Calculations on H interstitial defect in amorphous SnO2 (156-atom supercell, sample 3, E_F at the CBM, referenced to ½H2) with r²SCAN (remark: a learned potential made the glass; the activation energy is too high, to judge by measurements on In-Ga-Zn oxides) yield an E_f + E_m (lowest formation energy, long-range migration barrier), q = +1 of -0.70 eV. With r²SCAN on HSE06 geometries, we obtain for the (F_O + F_O) complex in sapphire (Al2O3) (charge -1, spin 1/2, about C1 symmetry, nucleus: Al with 5 O at 1.89 to 2.07 Å, 2.61 Å from the atom with the most spin) (remark: this charge is never the stable one; the isotropic part lacks core polarization) a ²⁷Al isotropic hyperfine coupling constant of 580 MHz and a ²⁷Al anisotropic hyperfine constant b (A∥ = a + 2b) of 19.9 MHz. With r²SCAN, we obtain for a Zn atom (bonded to 4 O; 3.18 Å from the defect) at an O vacancy with one H 2.6 Å away (charge -1; as H on metal; the missing O was bonded to 2 In and 2 Zn; the metals nearest to the vacant site are Zn at 1.6 Å, In at 1.9 Å, In at 2.1 Å, Zn at 2.5 Å and Zn at 3.5 Å) in amorphous In-Ga-Zn oxide (In:Ga:Zn = 2:1:1) (remark: such values missed their lab check; a learned potential made the glass; metals trap two of the electrons, and in HSE06 such forms are almost never as stable as charge +1; the sign means little, as η is near 1) a ⁶⁷Zn C_Q of -20.2 MHz and an electric field gradient asymmetry parameter of 0.97. With r²SCAN, we obtain for an O atom (bonded to 3 Ga and 1 Zn; 2.46 Å from the defect) at an O vacancy (charge 0; the missing O was bonded to 1 In, 1 Ga and 1 Zn; nearest metals Ga at 1.5 Å, In at 1.6 Å, Zn at 2.2 Å, Ga at 3.3 Å and Ga at 3.6 Å) in amorphous In-Ga-Zn oxide (In:Ga:Zn = 1:4:1) (remark: not checked against measurements; a learned potential made the glass; with the core hole its sign may differ) an initial-state ΔBE(O 1s) vs. the O mean in the defect-free film of 0.65 eV and an initial-state O 1s core-level binding energy shift relative to the same atom in the defect-free structure of 0.41 eV. With r²SCAN, we obtain for an O atom (bonded to 2 Ga and 1 Zn; 3.28 Å from the defect) at interstitial H (charge +1; as a hydroxyl; nearest metals Ga at 2.4 Å, Zn at 2.5 Å, Zn at 2.5 Å, Ga at 2.6 Å and Ga at 2.8 Å) in amorphous Ga-Zn-O with Ga:Zn = 5:1 (remark: not checked against measurements; a learned potential made the glass; without the cell's charged background, about 0.2 eV higher per unit of positive charge; with the core hole its sign may differ) an initial-state ΔBE(O 1s) vs. the O mean in the defect-free film of -0.29 eV and an initial-state O 1s core-level binding energy shift relative to the same atom in the defect-free structure of 0.17 eV. Calculations on the O PKA in ZnGaInO4 (Ga/Zn-ordered layered cell with b shortest and c longest, coordinated by 2 Ga and 2 Zn, 182-atom cell at 0 K, launched roughly opposite one of its bonds (≈3° off), 62° off the closest bond direction, 102° to c, missing the O atom 4.2 Å downrange by 1.0 Å, one MD trajectory at 15.7 eV recoil energy) with r²SCAN molecular dynamics (remark: may be off, as a trajectory didn't conserve energy well) yield an E_kin of the PKA at 313.59 fs of 0.04 eV and an E_kin of the PKA at 467.34 fs of 0.00 eV. With LAK on r²SCAN geometries, we obtain for an O atom (bonded to 1 In and 3 Zn; 2.68 Å from the defect) at an O vacancy holding one H (charge +1; as H on metal; the missing O was bonded to 1 In and 3 Zn; nearest metals Zn at 1.9 Å, Zn at 2.3 Å, Zn at 2.5 Å, In at 2.8 Å and Zn at 3.8 Å) in amorphous indium gallium zinc oxide with an atomic ratio of In:Ga:Zn = 2:1:2 (remark: such values missed their lab check; a learned potential made the glass) a C_Q(¹⁷O) of 2.70 MHz. Calculations on a Si dangling bond back-bonded to three O atoms near the interface of SiO2 on Si0.75Ge0.25(110) strained to Si (4.3 Å into the amorphous SiO2 from interface 2, total charge 0, reaction: Si-H + H2O → Si-OH + H2) with RPBE (remark: one path at one site in one model; may include a change elsewhere in the stack; not checked against measurements) yield an energy of the initial state with respect to a lone neutral passivated site and a free H2O molecule of 1.11 eV, an energy at the top of the reaction barrier, taking the isolated uncharged passivated site plus H2O in vacuum as zero of 1.89 eV and an energy of the reaction end point, taking the isolated charge-neutral passivated site plus H2O(g) as zero of -0.07 eV. With PBEsol, we obtain for the band of the rock of CH3 bonded to N (the 3rd highest in wavenumber of 3 such; one mode per cell) at the reacting site after the step SiMe3* → SiMe2* + Me* (earlier: SiMe3(NMe2) dissociates at its bond to NMe2) on bare aluminum (111) substrate (computational cell 1.1 nm² in area) (remark: such values missed their lab check in r2SCAN+rVV10; the product may have lower forms) a vibrational frequency in the harmonic approximation of 1054 cm-1. With r²SCAN, we obtain for a suspended (100)-oriented film, 1.1 nm in thickness, of Al2Cu (I4/mcm) (11 atomic layers, Al termination on both faces, as-cut d_12 = 1.09 Å to the subsurface Al layer, ordered F overlayer on the top face, coverage 3.5 atoms nm⁻², T = 300 K, I ∥ [010]) (remark: not checked against measurements; partly reconstructed from the ideal cut) a G_ball/W of 10.1 G₀/nm, a Sharvin conductance per unit cross section G_Sh/A of 0.713 ×10¹⁵ S/m², a per-area ballistic conductance ratio (G/A)/(G/A)_bulk of 0.768, a conductivity normalised by its bulk value at the same constant τ of 0.597 and a ballistic conductance normalized to the clean-film value in the same crystallographic direction of 0.868. With HSE06, we obtain for a substitutional vanadium impurity in C (Fd-3m) (charge 0, spin 1/2, about D2d symmetry, nucleus: C with 3 C at 1.50 to 1.51 Å and 1 V at 1.81 Å, 1.81 Å from the atom with the most spin, mean of 4 alike) an isotropic HFCC for ¹³C of -16.9 MHz, a ¹³C anisotropic hyperfine parameter b (A∥ = a + 2b) of -0.62 MHz, a spin density integrated over the atom's Voronoi cell of -0.005 electrons, a s-orbital spin population in the atom's PAW sphere of -0.003 electrons and a local p-channel spin population (PAW-sphere projection) of -0.021 electrons. Calculations on the decomposition of CH3OH* to CH3O* + H* on the (10-15) surface of ruthenium precovered with ethylbenzene at 1.8 molecules per square nanometer (1.69 nm² cell, PhEt: ethylbenzene) with harmonic transition-state theory on rev-vdW-DF2 (remark: this method missed its lab check on clean surfaces' barriers) yield a log10 of the forward rate constant in s⁻¹ at 200 °C of 10.6, a log10 of the forward rate constant in s⁻¹ at 300 °C of 10.9, a log10 of the forward rate constant in s⁻¹ at 400 °C of 11.1 and a log10 of the site-normalized backward rate constant in s⁻¹ at unit coverages, 300 °C of 0.9. With HISS, we obtain for an O vacancy with added H and OH near the interface of amorphous SiO2 on monolayer MoS2 (1.8 Å into the amorphous SiO2 from interface 1) (remark: one site in one model; a lower structure may be missing; not checked against measurements) a passivation reaction energy (negative if exothermic) exchanging atoms with H2 molecules and O2 molecules (Fermi level at mid-gap of monolayer MoS2) of -5.55 eV and a passivation reaction energy (negative if exothermic) from H2O (Fermi level at mid-gap of monolayer MoS2) of -2.79 eV. With HSEsol, we obtain for the (V_O + V_Si) complex in alpha-quartz SiO2 (lowest-energy configuration for each charge state) (remark: the supercell may bias an open shell's anisotropy; depends on the cell's size; not checked against measurements) a strain derivative of the defect formation energy, dE_f/dε, for biaxial tension in the (001) plane, q = -1, E_F at the VBM of -44 meV/%, a strain derivative of the defect formation energy for uniaxial stress along [100] (tensile strain positive), charge state -1, E_F at the VBM, minimum over defect orientations of -71 meV/% and a formation energy change per unit tensile strain under [100] uniaxial stress, highest value over orientations, q = -1, E_F at the valence band maximum of 65 meV/%. Calculations on MoF6 adsorbed on the Si-terminated Mo3Si(110) surface precovered with 8.9 Si atoms/nm² (slab area 1.35 × 10⁻¹⁴ cm² per cell) with r²SCAN+rVV10//rev-vdW-DF2 (remark: the same calculation in rev-vdW-DF2 missed its lab check on clean surfaces) yield an adsorption energy, with more negative values meaning stronger binding of -2.38 eV and an adsorption energy difference from the bare surface (positive if weaker) of 0.20 eV. With DD-PBE0 on HSE06 geometries, we obtain for the point defect Bi_Ga in monoclinic Ga2O3 (charge +1, spin 1/2, on the Ga site with 6 O at a mean 2.00 Å, about Cs symmetry, nucleus: Ga with 4 O at 1.81 to 1.85 Å, 3.44 Å from the atom with the most spin, mean of 2 alike) (remark: the isotropic part lacks core polarization) a Fermi contact term for ⁶⁹Ga of 13.1 MHz and an axial hyperfine coupling constant b of ⁶⁹Ga (with A∥ = a + 2b) of 2.02 MHz.